{"compound": "amorphous Ga-Zn oxide (Ga:Zn = 1:2)", "system": "Zn atom (bonded to 4 O; 3.60 Å from the defect) at interstitial H (charge +1; as a hydroxyl; nearest metals Zn at 2.5 Å, Ga at 2.5 Å, Zn at 2.6 Å, Zn at 2.9 Å and Zn at 3.1 Å)", "method": "HSE06 on r2SCAN geometries", "remark": "such values missed their lab check; a learned potential made the glass", "⁶⁷Zn quadrupole coupling C_Q (eQV_zz/h) [MHz]": 18.0}
{"compound": "initially bare WO₃(001) (monoclinic phase) + 1.8 HF/nm² adsorbed", "system": "1.08 nm^2 surface supercell", "method": "r2SCAN+rVV10", "number of broken back bonds per cell": 0}
{"compound": "gas-phase dissociative electron attachment e⁻ + SbMe2(tBu) → SbMe2⁻ + tBu", "method": "CCSD(T)//ωB97X-D3(BJ)", "remark": "not checked against measurements", "thermochemical threshold at 0 K [eV]": 1.32}
{"compound": "CuAl2", "space_group": "I4/mcm", "system": "Mn-N pair (Mn on Cu's site and interstitial N), θ phase structure, 96-site supercell, 2.98 Å apart, sharing 2 host neighbours, N beside 4 Al", "method": "DFT-r2SCAN", "change in relaxation volume upon pair formation [Å³]": -0.1, "greatest distance moved by a host atom [Å]": 0.18, "Mn Bader charge [e]": -1.60, "closest Mn-Cu contact [Å]": 2.41, "distance of the manganese atom from its nominal lattice position [Å]": 0.04, "N Bader charge [e]": -2.38}
{"compound": "carbon", "space_group": "Fd3̄m", "system": "Pd substitutional, total magnetic moment 1 μB for q = +1 and 2 μB for q = 0", "method": "DD-r2SCAN", "remark": "the spin is unsure", "configuration coordinate displacement ΔQ for the +1/0 transition [amu^½ Å]": 1.41, "largest atomic displacement between the +1 and 0 charge states [Å]": 0.11}
{"compound": "aqueous cleavage of the Si-O bond of Si(OH)₃-OB(OH)₂ (a cluster model of borosilicate glass) by HF with H₃PO₄", "system": "associative route in 1 M pre-associated etchant with 3 extra explicit solvent waters", "method": "ωB97M-V/SMD//B3LYP-D4", "remark": "this method missed its lab check; the change with temperature is unreliable", "Gibbs free energy barrier at 80 °C (largest rise from the reactants or any preceding minimum) [kJ/mol]": 75.6, "lg(k/s⁻¹) per bond from Eyring theory at 80 °C and c(preassociated etchant) = 1 mol/L": 1.7, "Gibbs free energy barrier at 160 °C (largest rise from the reactants or any preceding minimum) [kJ/mol]": 92.7, "lg(k/s⁻¹) per bond from Eyring theory at 160 °C and c(preassociated etchant) = 1 mol/L": 1.8}
{"compound": "wurtzite gallium mononitride", "system": "substitutional Li on the Ga site neighboring substitutional As on the N site, energetically preferred configuration in each charge state", "method": "DFT-HSE06", "remark": "not checked against measurements", "lowest principal elastic dipole moment at charge -2 and E_F = E_v (positive sign: defect expands the lattice) [eV]": 19.2, "median eigenvalue of P_ij for q = -2 and E_F = E_v (positive = lattice expansion) [eV]": 19.2, "maximum principal elastic dipole, charge -2, E_F − E_VBM = 0 (positive for expansion) [eV]": 21.3}
{"compound": "first transition state in the aqueous oxidation of the Si-H bond of SiH(NH2)2-H (a cluster model of hydrogen-rich nitride or polysilazane) by HO2⁻", "system": "3 further explicit waters, etchant at 1 mol/L, multistep oxidation; at this point: Si-O forms and H transfer", "method": "B3LYP-D4/C-PCM", "length of the Si–H bond to the leaving group [Å]": 1.493, "imaginary-mode frequency ν_i (magnitude) [cm⁻¹]": 382, "bond-forming Si–O distance [Å]": 2.774, "angle between the incoming and leaving groups at the reaction center [degrees]": 177}
{"compound": "ordered AlSb₀.₅As₀.₅", "space_group": "P4̄m2", "system": "interstitial Na atom, ordered phase of the alloy", "method": "r2SCAN+rVV10 with HSE06 band edges", "remark": "a lower state may be missing", "highest stable charge state [e]": 1, "lowest value of q among the stable charge states [e]": 0.00}
{"compound": "amorphous indium gallium zinc oxide with an atomic ratio of In:Ga:Zn = 2:3:1", "system": "O atom (bonded to 1 In, 1 Ga and 1 Zn; 2.38 Å from the defect) at an O vacancy with one H 2.5 Å away (charge -1; as H on metal; the missing O was bonded to 2 In, 1 Ga and 1 Zn; the metals nearest to the vacant site are In at 1.6 Å, Ga at 1.7 Å, Zn at 2.3 Å, In at 2.6 Å and In at 3.5 Å)", "method": "LAK on r2SCAN geometries", "remark": "such values missed their lab check; a learned potential made the glass; metals trap two of the electrons, and in HSE06 such forms are almost never as stable as charge +1", "¹⁷O quadrupolar coupling constant C_Q [MHz]": 4.78}
{"compound": "F-43m AlAs containing 6.8×10²⁰ cm⁻³ of Cd_Al defects (3.12% of Al sites)", "system": "periodic neutral impurities, r2SCAN lattice of the undoped host, spin-orbit coupling neglected", "method": "HSE06 on r2SCAN geometries", "remark": "not checked against measurements", "Fermi level position below the valence band maximum [eV]": 0.126, "distance of the Fermi level below the bottom of the conduction band [eV]": 2.107}
{"compound": "N at the coincidence interface of Mo(110) with two sheets of graphene", "system": "one solute atom per 1.12 nm², matched at 16:22 surface cells, rotated by 6.2°, graphene strained by -0.1% and -2.6%", "method": "r2SCAN+rVV10", "remark": "not checked against measurements; an idealized interface, with no sites tried inside the graphene; may not be fully relaxed", "free surface segregation energy, bulk Mo interstitial site → Mo fracture surface (negative when surface-bound) [eV]": -2.52}
{"compound": "a 5-atom Sn cluster on β-Si3N4(10-10) with 4.5 NH2 and 4.5 NH per nm²", "system": "unreacted with the surface", "method": "DFT-PBEsol", "remark": "the same calculation in r2SCAN+rVV10 missed its lab check", "energy of the non-flat (heaped or upright) geometry referenced to the flat-lying geometry [eV]": -1.26}
{"compound": "rearranged form of amorphous Al2O3 with F, then modified (O replaced by 2 F: 1.8 per nm²)", "system": "recoil ejection of AlF from the surface, AlF kicked collectively along the outward normal, 1 Al–O + 3 Al–F bonds to the surface, Al depth 1.46 Å below the top atom, cell area 1.11 nm², 0 K", "method": "r2SCAN molecular dynamics", "remark": "not checked against measurements; a learned potential made the glass", "estimated outward kinetic energy of the ejected AlF₂ after a recoil of 13.15 eV [eV]": 1.23, "estimated outward kinetic energy of the ejected AlF₂ after a recoil of 17.84 eV [eV]": 5.70}
{"compound": "Mo₃Al intermetallic", "space_group": "Pm3̄n", "system": "substitutional Pd on the Al site", "method": "RPBE on r2SCAN geometries", "remark": "not checked against measurements", "defect formation energy of dissolved Pd, chemical potentials fixed by bulk Pd and bulk Al [eV]": 1.31}
{"compound": "H-covered 3C-SiC(001)-2×1", "system": "neutral O atom on C's site, 1.52 nm² cell", "method": "rev-vdW-DF2//r2SCAN+rVV10", "remark": "r2SCAN+rVV10 missed its lab check; includes a rearrangement of the surface", "layer-8-to-layer-2 segregation energy, negative if favored [eV]": -0.59, "segregation energy from the eighth atomic layer to the fourth atomic layer (between the dimer rows) (negative if favourable) [eV]": 0.14, "segregation energy from the eighth atomic layer to the fourth atomic layer (under a dimer row) (negative if favourable) [eV]": 0.30, "segregation energy from layer 8 to layer 6, negative if favorable [eV]": 0.02}
{"compound": "α-cristobalite SiO2(101) with 4.9 single silanols per nm²", "system": "C atom (bonded to H and 2 C; one of 3 alike) of intact adsorbed Sc(MeCp)3, coverage 0.61 per nm²", "method": "PBEsol ΔSCF on r2SCAN+rVV10 geometries", "remark": "its lab check passed, but had no case like this; partly dissociated, with a bond stretched by over 18%", "C 1s BE (vs. E_vac of the adsorbate-free surface, one-point calibration to experiment) [eV]": 288.46}
{"compound": "p(2×2) asymmetric-dimer reconstruction of clean Si(100)", "system": "surface Si atom (bonded to 3 Si, and to Si of the adsorbate; 0.4 Å below the adsorbate-free surface's top heavy atom) beside reacted SiH2(NHtBu)2 (split into C8H21N2Si (on Si) and H (on Si)), θ = 0.42 nm⁻²", "method": "PBEsol ΔSCF on r2SCAN+rVV10 geometries", "remark": "its lab check passed, but had no case like this; other products may be lower", "Si 2p3/2 BE (vs. E_vac of the adsorbate-free surface, one-point calibration to experiment) [eV]": 104.45, "Si 2p3/2 BE shift from the substrate signal [eV]": 0.11}
{"compound": "Gd/F co-substituted tetragonal HfO₂ of space group P42/nmc, with Gd on 12.5% of cation sites and F on 6.25% of anion sites", "system": "relaxed lattice parameters and positions (zero stress), one Hf₂₈Gd₄O₆₀F₄ SQS, no configurational averaging", "method": "DFT-HSE06", "remark": "not checked against measurements; the tetragonal cell is distorted, and is tetragonal only on average", "average high-frequency dielectric constant ε_∞": 4.27}
{"compound": "gaseous NC4H8", "system": "name: the neutral radical of the pyrrolidino ligand", "method": "G0W0@ωB97X-D3(BJ)//ωB97X-D3(BJ)", "remark": "not checked against measurements", "binding energy of occupied level 13, counted from the highest, with levels of like energy grouped [eV]": 18.7, "binding energy of occupied level 14, counted from the highest, with levels of like energy grouped [eV]": 19.1, "binding energy of occupied level 15, counted from the highest, with levels of like energy grouped [eV]": 19.6, "binding energy of occupied level 16, counted from the highest, with levels of like energy grouped [eV]": 19.7, "binding energy of occupied level 17, counted from the highest, with levels of like energy grouped [eV]": 23.4, "binding energy of occupied level 18, counted from the highest, with levels of like energy grouped [eV]": 24.1}
{"compound": "interstitial O near the interface of SiO₂ on the polar faces of GaN", "system": "0.2 Å into the GaN from interface 1, the Ga face, (0001), of GaN against SiO2, bonded to 4 Ga at charge +2, bonded to 3 Ga at charge -2", "method": "DFT-r2SCAN", "remark": "one site in one model; includes a wider rearrangement of the stack; the defect moves or rebonds away from this site; its depth differs with its charge; the same calculation in HSE06 missed its lab check", "thermodynamic charge-state transition energy (+2/+1) from the valence band top of GaN [eV]": 0.45, "thermodynamic charge-state transition energy (+1/0) from the valence band top of GaN [eV]": 0.84}
{"compound": "Hf₀.₅Zr₀.₅O₂/SiO₂/(001) Si heterostructure", "system": "O atom (bonded to 2 Si at 1.62 to 1.69 Å with an angle of 158°; 2.4 Å from the defect's centre; 2.2 Å into the amorphous SiO2 from the SiO2/Hf0.5Zr0.5O2 interface nearest the channel's lower face) at an O vacancy (charge 0; 0.1 Å into the amorphous Hf0.5Zr0.5O2 from the SiO2/Hf0.5Zr0.5O2 interface nearest the channel's lower face) in a stack", "method": "PBEsol ΔSCF on HSE06 geometries", "remark": "atoms' shifts narrowly missed their lab check; one small model of the interface", "ΔBE (O 1s, same atom, with defect minus without) [eV]": -0.72, "initial-state contribution to the O 1s core-level shift relative to the same atom without the defect [eV]": -0.35, "O 1s chemical shift due to final-state effects, relative to the same atom in the defect-free system [eV]": -0.37}
{"compound": "platinum deposition via Pt(PF₃)₄(g) + 2 O₂(g) → Pt(s) + 4 POF₃(g)", "method": "RPBE//rev-vdW-DF2", "remark": "this method missed its lab check, putting depositions too far uphill", "ΔE_el for the reaction [eV]": -8.79, "Gibbs reaction energy at 200 °C, all gases at 1 bar each [eV]": -9.27, "Gibbs reaction energy at 300 °C, all gases at 1 bar each [eV]": -9.37, "Gibbs reaction energy at 400 °C, all gases at 1 bar each [eV]": -9.45}
{"compound": "single Pd adatom at a triangular-microfacet step edge (B step) on the (0001) face of Ru", "method": "RPBE", "remark": "the same calculation in r2SCAN+rVV10 missed its lab check on metal adatoms", "adsorption energy at the base of the step, with respect to an isolated atom (negative means binding) [eV]": -3.561}
{"compound": "monoclinic ZrO2", "space_group": "P21/c", "system": "Sr on Zr's site, net spin 1 μB at charge -1 and 0 μB at charge -2", "method": "DFT-HSE06", "remark": "one charge is never the lowest (negative U); from an extrapolated curve; such barriers missed their lab check, and real ones can be far lower", "Marcus barrier height for electron trapping at the defect with charge -1 [eV]": 1.26}
{"compound": "reaction Ru(acac)2(CO)2* + H* → Ru(acac)(CO)2* + Hacac* on Al-terminated RuAl(100)", "system": "Hacac: acetylacetone (enol), acac: acetylacetonate", "method": "harmonic transition-state theory on r2SCAN+rVV10//rev-vdW-DF2", "remark": "the same calculation in rev-vdW-DF2 missed its lab check on barriers; the barrier may be too low, as DFT didn't follow the whole path; the barrier may be far too high, as the path may not begin at the reactant's lowest pose; only an estimate, as no saddle converged", "base-10 logarithm of the per-site forward rate constant in s⁻¹ at 200 °C and unit coverages": -3.6, "base-10 logarithm of the per-site forward rate constant in s⁻¹ at 300 °C and unit coverages": -0.5, "base-10 logarithm of the per-site forward rate constant in s⁻¹ at 400 °C and unit coverages": 1.8}
{"compound": "Ga on Zr's site in amorphous ZrB2", "system": "mean over sites", "method": "RPBE on r2SCAN geometries", "remark": "not checked against measurements; a learned potential made the glass; some hops differ from the host atom's; only 2 sites gave a value; sites were chosen for an easy hop of the host's atom", "ΔQ relative to Zr self-diffusion (ΔE_m − E_b, vacancy mechanism, E_b > 0 for attraction) [eV]": -0.89}
{"compound": "H-covered Si(001)-2×1, with one C atom just under the site", "system": "reaction BH3(g) + H* → BH2* + H2(g) (exchange with a surface group; the two bonds swap partners) at a surface Si atom, 2.36 nm² cell", "method": "HSE06-D3(BJ)//r2SCAN+rVV10", "remark": "not checked against measurements; a barrierless path may exist; a higher saddle may lie on the way; the saddle covers only a later part of the step; the saddle covers only part of the step; the saddle may be that of another motion", "reverse activation barrier measured from the adsorbed final state [eV]": 0.16}
{"compound": "a free-standing (001) film of 6 cation layers cut from monoclinic (P21/c) HfO2", "system": "2×1 cell, bare, doped with 2 In for Hf and 1 O vacancy per 53 Å² cell, dopants in the outermost cation layer", "method": "r2SCAN+rVV10", "remark": "not checked against measurements", "In incorporation energy per In (bixbyite In₂O₃ in, monoclinic HfO₂ out) [eV per In]": -0.011, "E_vac offset change vs. undoped film (dopant-side face − far face) [eV]": -0.08}
{"compound": "aqueous cleavage of the Ge-F bond of Ge(OH)3-F by F⁻", "system": "with 3 extra explicit water molecules and 1 M etchant, via an associative route", "method": "ωB97M-V/C-PCM//B3LYP-D4", "remark": "this method missed its lab check", "complexation free energy at 25 °C (reactant complex minus separated reactants) [kJ/mol]": -4.4, "first transition-state free energy referenced to the reactants at infinite separation (germanium–fluorine bond formation, 25 °C) [kJ/mol]": 5.7, "G_rel of the intermediate (adduct, 25 °C, separated reactants as reference) [kJ/mol]": -31.4, "ΔG(isolated reactants → transition state 2) for cleavage of the Ge–F bond at 25 °C [kJ/mol]": 2.5, "relative Gibbs energy of the post-reaction complex (25 °C, separated reactants as zero) [kJ/mol]": -3.8}
{"compound": "amorphous HfF₄", "system": "ligand transfer F* + SiCl(CH3)3 → Cl* + SiF(CH3)3, which hands Cl to a top Hf atom (originally bonded to 6 F), 1.39 nm^2 surface supercell", "method": "r2SCAN+rVV10", "remark": "not checked against measurements; one site of one small amorphous model", "E_ads before reaction (negative = bound) [eV]": -0.85, "ΔE (separated reactants → separated products) [eV]": -0.21, "reaction energy before product desorption, relative to the separated reactants [eV]": -1.20, "E_des of the gaseous product [eV]": 0.99}
{"compound": "the reaction TaCl5* → TaCl4* + Cl* on Si-terminated TaSi2(10-12) precovered with 7.9 Cl per nm²", "system": "1.53 nm² cell", "method": "rev-vdW-DF2", "remark": "this method missed its lab check on clean surfaces' barriers; the surface itself rearranges; the layer rearranges into a lower form than its reference; the layer has a lower arrangement that the search missed; the saddle has no imaginary mode on a rigid slab; counts from the reactant's rearranged layer; the top may be too high, as its layer is in a higher form than the reactant's; may include a further rebuilding of the surface", "activation energy (E_a) relative to the adsorbed reactant state [eV]": 1.81}